Simulation summary

When a free-standing (001) slab of polar orthorhombic (Pca21) ZrO2 with 6 cation layers (polar axis [001], 1 HF added to each side of the 27 Å² surface cell, positive and negative refer to the as-cut polarization) is calculated with LDA on r²SCAN+rVV10 geometries (remark: not checked against measurements; the film left that phase as it relaxed, and what it became depends on the search; sensitive to the arrangement of H), the vacuum level difference between the polar faces (positive minus negative) is -0.19 eV.
We ran LDA on r²SCAN+rVV10 geometries on a free-standing (111) slab of polar orthorhombic (Pca21) Hf0.5Zr0.5O2 with 5 cation layers (c-axis polarization, plane-by-plane Hf/Zr alternation, top and bottom each with 1 × (2 Cl in place of one O) per 45 Å² cell) (remark: not checked against measurements; it may have no barrier to the lower form; only metastable) and found that its vacuum level difference between the polar faces (positive minus negative) is -2.00 eV.
When a free-standing (101) slab of polar orthorhombic (Pca21) HfO2 with 8 cation layers (polar axis ∥ c, double-sided H2O adsorption at 3 per 36 Å² per face) is calculated with LDA on r²SCAN+rVV10 geometries (remark: not checked against measurements; it may have no barrier to the lower form; sensitive to the arrangement of H; only metastable), the vacuum level difference between the polar faces (positive minus negative) is -2.81 eV.